ScSbSeTe2 (Cm, monoclinic), atomically thin sheet, layer count 1 | PET-OMat-S+D3(BJ) (machine-learned potential) | cleavage energy E_cl 0.41 J m-2